Calculated properties

- gaseous Pt(CH3)2(cod), cod: 1,5-cyclooctadiene: ωB97X-D3(BJ) dipole moment μ 3.82 D
- gaseous TiCl3(OSiMe3): PBE0-D3(BJ) electric dipole moment 3.93 D, highest occupied molecular orbital (HOMO) energy -8.79 eV, theoretical E_LUMO − E_HOMO 5.93 eV, E_ZPVE 314.4 kJ mol⁻¹, S°_298 536 J/(mol K), harmonic wavenumber of the most intense infrared absorption 1007 cm^-1
- gaseous Hf(cyclo[NSiH2NHSiH2])I3: ωB97X-D3(BJ) dipole moment μ 3.25 D
- an isolated pair of neutral Na and V atoms, lowest electronic state found, positive if the V end is positive: scalar-relativistic r²SCAN net electric dipole at a pair distance of 1 Å -1.25 D, net electric dipole at a pair distance of 1.1 Å -1.09 D, net electric dipole at a pair distance of 1.2 Å -0.70 D, net electric dipole at a pair distance of 1.3 Å -0.48 D, net electric dipole at a pair distance of 1.4 Å -0.41 D, net electric dipole at a pair distance of 1.5 Å -0.44 D
- isolated neutral Al–Ge atom pair, lowest state identified, negative values mean the germanium end is negative: scalar-relativistic r²SCAN net electric dipole at a pair distance of 1.1 Å -1.01 D, net electric dipole at a pair distance of 1.2 Å -0.40 D, net electric dipole at a pair distance of 1.3 Å -0.58 D, net electric dipole at a pair distance of 1.4 Å -0.78 D, net electric dipole at a pair distance of 1.5 Å -0.99 D, net electric dipole at a pair distance of 1.6 Å -1.18 D
- gaseous AsCl3, from the crystal with space group P212121, 4 formula units per primitive cell: rev-vdW-DF2 dipole moment μ 1.64 D, harmonic wavenumber of the lowest-frequency vibrational mode 136 cm^-1, average length of the As–Cl bonds 2.201 Å
- isolated neutral Cr–Rb atom pair, lowest state identified, negative values mean the rubidium end is negative: scalar-relativistic r²SCAN net electric dipole at a pair distance of 2 Å 5.45 D, net electric dipole at a pair distance of 2.2 Å 5.17 D, net electric dipole at a pair distance of 2.4 Å 5.04 D, net electric dipole at a pair distance of 2.6 Å 5.05 D, net electric dipole at a pair distance of 2.8 Å 5.03 D
- gaseous CuCl(vtms), vtms: vinyltrimethylsilane: PBE0-D3(BJ) electric dipole moment 5.94 D, highest occupied molecular orbital (HOMO) energy -7.28 eV, theoretical E_LUMO − E_HOMO 5.40 eV, E_ZPVE 410.1 kJ mol⁻¹, S°_298 477 J/(mol K), harmonic wavenumber of the most intense infrared absorption 869 cm^-1
- gaseous triplet CuH(SiH3)Cl: ωB97X-D3(BJ) (remark: a species has a lower, rearranged form; a species is a high-lying triplet, not what would really form) dipole moment μ 3.44 D
- gaseous Si(vinyl)(OMe)3: PBE0-D3(BJ) electric dipole moment 1.08 D, highest occupied molecular orbital (HOMO) energy -7.96 eV, theoretical E_LUMO − E_HOMO 7.42 eV, E_ZPVE 450.7 kJ mol⁻¹, S°_298 478 J/(mol K), harmonic wavenumber of the most intense infrared absorption 1146 cm^-1
- gaseous AuMe3(thf), thf: tetrahydrofuran: PBE0-D3(BJ) electric dipole moment 4.44 D, highest occupied molecular orbital (HOMO) energy -5.94 eV, theoretical E_LUMO − E_HOMO 5.53 eV, E_ZPVE 598.2 kJ mol⁻¹, S°_298 500 J/(mol K), harmonic wavenumber of the most intense infrared absorption 916 cm^-1
- isolated neutral B–P atom pair, lowest state identified, negative values mean the phosphorus end is negative: scalar-relativistic r²SCAN net electric dipole at a pair distance of 0.3 Å -1.35 D, net electric dipole at a pair distance of 0.35 Å -0.96 D, net electric dipole at a pair distance of 0.4 Å -0.63 D, net electric dipole at a pair distance of 0.45 Å -0.33 D, net electric dipole at a pair distance of 0.5 Å -0.05 D, net electric dipole at a pair distance of 0.6 Å 0.47 D
- gaseous SiH(OEt)2, name: diethoxohydridosilicon: ωB97M-V without VV10//ωB97X-D3(BJ) μ 1.42 D
- gaseous Co(EtCp)2: PBE0-D3(BJ) (remark: a ground state's spin is unsure) electric dipole moment 0.59 D, highest occupied molecular orbital (HOMO) energy -4.26 eV, theoretical E_LUMO − E_HOMO 3.22 eV, E_ZPVE 736.6 kJ mol⁻¹, S°_298 504 J/(mol K), harmonic wavenumber of the most intense infrared absorption 809 cm^-1
- isolated neutral B–Ca atom pair, lowest state identified, negative values mean the calcium end is negative: scalar-relativistic r²SCAN net electric dipole at a pair distance of 0.1 Å 1.93 D, net electric dipole at a pair distance of 0.125 Å 1.69 D, net electric dipole at a pair distance of 0.15 Å 1.43 D, net electric dipole at a pair distance of 0.2 Å 1.05 D, net electric dipole at a pair distance of 0.25 Å 0.86 D, net electric dipole at a pair distance of 0.3 Å 0.67 D
- gaseous Ni(C4H7N2O2)2 (C4H7N2O2 has SMILES CC(=N[O-])C(C)=NO), from the crystal with space group C2/c: rev-vdW-DF2 dipole moment μ 0.00 D, harmonic wavenumber of the lowest-frequency vibrational mode 12 cm^-1, average length of the Ni–N bonds 1.873 Å
- gaseous AsCl2(NEtMe): PBE0-D3(BJ) electric dipole moment 3.36 D, highest occupied molecular orbital (HOMO) energy -7.28 eV, theoretical E_LUMO − E_HOMO 6.03 eV, E_ZPVE 298.2 kJ mol⁻¹, S°_298 425 J/(mol K), harmonic wavenumber of the most intense infrared absorption 350 cm^-1
- isolated neutral K–Pt atom pair, lowest state identified, negative values mean the platinum end is negative: scalar-relativistic r²SCAN net electric dipole at a pair distance of 0.7 Å -1.66 D, net electric dipole at a pair distance of 0.8 Å -0.80 D, net electric dipole at a pair distance of 0.9 Å -0.59 D, net electric dipole at a pair distance of 1 Å -0.90 D, net electric dipole at a pair distance of 1.1 Å -1.47 D, net electric dipole at a pair distance of 1.2 Å -2.16 D
- gaseous Zn(NHMe), name: (methylamido)zinc: ωB97M-V without VV10//ωB97X-D3(BJ) μ 0.65 D
- an isolated pair of neutral O and In atoms, lowest electronic state found, positive if the In end is positive: scalar-relativistic r²SCAN net electric dipole at a pair distance of 0.5 Å -1.60 D, net electric dipole at a pair distance of 0.6 Å 2.01 D, net electric dipole at a pair distance of 0.7 Å -1.52 D, net electric dipole at a pair distance of 0.8 Å -1.73 D, net electric dipole at a pair distance of 0.9 Å -1.56 D, net electric dipole at a pair distance of 1 Å -3.66 D
- an isolated pair of neutral F and Ru atoms, lowest electronic state found, positive if the Ru end is positive: scalar-relativistic r²SCAN net electric dipole at a pair distance of 1.1 Å -3.07 D, net electric dipole at a pair distance of 1.2 Å -2.21 D, net electric dipole at a pair distance of 1.3 Å -1.26 D, net electric dipole at a pair distance of 1.4 Å -0.28 D, net electric dipole at a pair distance of 1.5 Å 0.68 D, net electric dipole at a pair distance of 1.6 Å 1.98 D
- gaseous Ir2(cod)2(OEt)2, from the crystal with space group P2/c, 2 formula units per primitive cell: rev-vdW-DF2 dipole moment μ 0.60 D, average length of the Ir–O bonds 2.080 Å, average length of the Ir–C bonds 2.103 Å, mean bridged Ir-Ir distance 2.837 Å
- isolated neutral Na–Rb atom pair, lowest state identified, negative values mean the rubidium end is negative: scalar-relativistic r²SCAN net electric dipole at a pair distance of 1.1 Å 2.59 D, net electric dipole at a pair distance of 1.2 Å 2.72 D, net electric dipole at a pair distance of 1.3 Å 2.90 D, net electric dipole at a pair distance of 1.4 Å 3.01 D, net electric dipole at a pair distance of 1.5 Å 3.07 D, net electric dipole at a pair distance of 1.6 Å 3.08 D
- gaseous ClNO, name: nitrosyl chloride: ωB97M-V without VV10//ωB97X-D3(BJ) μ 1.74 D
- gaseous SnH2Me2: PBE0-D3(BJ) electric dipole moment 0.77 D, highest occupied molecular orbital (HOMO) energy -8.04 eV, theoretical E_LUMO − E_HOMO 7.80 eV, E_ZPVE 224.2 kJ mol⁻¹, S°_298 330 J/(mol K), harmonic wavenumber of the most intense infrared absorption 1910 cm^-1
- isolated neutral Sc–Cs atom pair, lowest state identified, negative values mean the cesium end is negative: scalar-relativistic r²SCAN net electric dipole at a pair distance of 2 Å 2.30 D, net electric dipole at a pair distance of 2.2 Å 3.73 D, net electric dipole at a pair distance of 2.4 Å 5.07 D, net electric dipole at a pair distance of 2.6 Å 5.95 D, net electric dipole at a pair distance of 2.8 Å 6.44 D, net electric dipole at a pair distance of 3 Å 6.80 D
- gaseous Fe(C5H4SiMe3)2 (C5H4SiMe3 has SMILES C[Si](C)(C)c1cc[cH-]c1), from the crystal with space group P21/c, 2 formula units per primitive cell: rev-vdW-DF2 dipole moment μ 0.11 D, average length of the Fe–C bonds 2.038 Å
- an isolated pair of neutral Cr and Ba atoms, lowest electronic state found, positive if the Ba end is positive: scalar-relativistic r²SCAN net electric dipole at a pair distance of 1.3 Å 0.37 D, net electric dipole at a pair distance of 1.4 Å 0.43 D, net electric dipole at a pair distance of 1.5 Å 0.47 D, net electric dipole at a pair distance of 1.6 Å 0.69 D, net electric dipole at a pair distance of 1.8 Å 2.39 D, net electric dipole at a pair distance of 2 Å 5.28 D
- gaseous Zr(vinyl)4: PBE0-D3(BJ) electric dipole moment 0.01 D, highest occupied molecular orbital (HOMO) energy -7.09 eV, theoretical E_LUMO − E_HOMO 5.92 eV, E_ZPVE 425.7 kJ mol⁻¹, S°_298 493 J/(mol K), harmonic wavenumber of the most intense infrared absorption 546 cm^-1
- an isolated pair of neutral Co and Ag atoms, lowest electronic state found, positive if the Ag end is positive: scalar-relativistic r²SCAN net electric dipole at a pair distance of 1.3 Å -0.19 D, net electric dipole at a pair distance of 1.4 Å -0.54 D, net electric dipole at a pair distance of 1.5 Å -0.62 D, net electric dipole at a pair distance of 1.6 Å -0.52 D, net electric dipole at a pair distance of 1.8 Å -0.51 D, net electric dipole at a pair distance of 2 Å -0.49 D
- gaseous [Ta(OH)5]2: PBE0-D3(BJ) electric dipole moment 0.01 D, highest occupied molecular orbital (HOMO) energy -8.61 eV, theoretical E_LUMO − E_HOMO 7.72 eV, E_ZPVE 364.5 kJ mol⁻¹, S°_298 574 J/(mol K), harmonic wavenumber of the most intense infrared absorption 3605 cm^-1
- an isolated pair of neutral Cd and Ir atoms, lowest electronic state found, positive if the Ir end is positive: scalar-relativistic r²SCAN net electric dipole at a pair distance of 0.4 Å 0.58 D, net electric dipole at a pair distance of 0.45 Å 1.10 D, net electric dipole at a pair distance of 0.5 Å 1.74 D, net electric dipole at a pair distance of 0.6 Å 0.61 D, net electric dipole at a pair distance of 0.7 Å 1.39 D, net electric dipole at a pair distance of 0.8 Å 1.49 D